When Ru2TiGe [Fm-3m] is calculated with r2SCAN, the net magnetic moment μ is 0.00 μB per atom.
When Zn4TiMo6N12 (zinc titanium molybdenum nitride) [P312, no. 149] is calculated with r2SCANh, the net magnetic moment μ is 0.00 μB per atom.
We ran r2SCAN on Zr3Pt4Sb4 (zirconium platinum antimonide) [I-42m, no. 121] and found that its net magnetic moment μ is 0.00 μB per atom.
When Cu(CO)(BF4) [R3m] is calculated with r2SCAN, the net magnetic moment μ is 0.00 μB per atom.
We ran HSE06 on hexagonal Y2O2S [P-3m1] and found that its net magnetic moment μ is 0.00 μB per atom.
We ran r2SCAN+rVV10 on Rb2Cs2Te3S3 [P1, no. 1] and found that its net magnetic moment μ is 0.00 μB per atom.
We ran r2SCAN on YGe4 (yttrium germanide) [Cmmm, no. 65] and found that its net magnetic moment μ is 0.00 μB per atom.
When InSb2 (indium antimonide) [P4/mmm, no. 123] is calculated with r2SCAN+rVV10, the net magnetic moment μ is 0.00 μB per atom.
We ran r2SCAN on Ba3SnTe (barium tin telluride) [Pnma, no. 62] and found that its net magnetic moment μ is 0.00 μB per atom.
We ran r2SCAN on AlMnAsSe [R3m, no. 160] and found that its net magnetic moment μ is 0.00 μB per atom.
We ran HSE06 on SrLaCuS3 (strontium lanthanum copper sulfide) [Pnma, no. 62] and found that its net magnetic moment μ is 0.00 μB per atom.
We ran r2SCAN on CuAl3 intermetallic [Cmcm, no. 63] and found that its net magnetic moment μ is 0.00 μB per atom.
We ran PBEsol on Nb6InSn [Pm-3] and found that its net magnetic moment μ is 0.00 μB per atom.
Experiment gives FeBiO3 (perovskite) a saturation moment per atom of 0.01 μB (in a saturating field, 5 K, weak ferromagnetism of canted antiferromagnet, epitaxial film, SQUID magnetometry). We ran r2SCANh on rhombohedral FeBiO3 and found that its net magnetic moment μ is 0.00 μB per atom.
When GaVO4 (gallium vanadium oxide) [P-1, no. 2] is calculated with r2SCAN, the net magnetic moment μ is 0.00 μB per atom.
We ran r2SCAN on In5Nb2S4 (indium niobium sulfide) [P-3m1, no. 164] and found that its net magnetic moment μ is 0.00 μB per atom.
When Ge4SeS7 [C2/c, no. 15] is calculated with optB86b-vdW, the net magnetic moment μ is 0.00 μB per atom.
We ran r2SCAN on MgIn3N4 [P-43m] and found that its net magnetic moment μ is 0.00 μB per atom.
We ran r2SCAN on LaNbO4 (lanthanum niobium oxide) [P2_1/c, no. 14] and found that its net magnetic moment μ is 0.00 μB per atom.
We ran PBEsol on VTc2Si (vanadium technetium silicide) [P4/mmm, no. 123] and found that its net magnetic moment μ is 0.00 μB per atom.
When AlGaSiO4 [P6_3, no. 173] is calculated with r2SCAN, the net magnetic moment μ is 0.00 μB per atom.
We ran r2SCAN on Pa3Rh3Sb4 [I-43d] and found that its net magnetic moment μ is 0.00 μB per atom.
We ran r2SCAN on Co3Ge [P63/mmc] (remark: the magnetic order is undecided) and found that its net magnetic moment μ is 1.09 μB per atom.
We ran r2SCAN on CaTaS3 (calcium tantalum sulfide) [Pnma, no. 62] and found that its net magnetic moment μ is 0.00 μB per atom.
When wurtzite BN is calculated with r2SCAN, the net magnetic moment μ is 0.00 μB per atom.
When TlAgPa2N4 (thallium silver protactinium nitride) [P-3m1, no. 164] is calculated with r2SCAN, the net magnetic moment μ is 0.00 μB per atom.
We ran r2SCAN+rVV10 on Cs2Cu2In2Te5 (cesium copper indium telluride) [I-4, no. 82] and found that its net magnetic moment μ is 0.00 μB per atom.
We ran r2SCAN on Y4Cu2Cd3 intermetallic [P2/m, no. 10] and found that its net magnetic moment μ is 0.00 μB per atom.
When Mg2CuIn [P4/mmm] is calculated with PBEsol, the net magnetic moment μ is 0.00 μB per atom.
We ran r2SCAN on AcTa2O6 [P4/mmm] and found that its net magnetic moment μ is 0.00 μB per atom.
We ran r2SCAN+U on Fe2WO6 [P42/mnm] and found that its net magnetic moment μ is 0.00 μB per atom.
We ran r2SCAN on MnRuSn [Pnma] and found that its net magnetic moment μ is 0.00 μB per atom.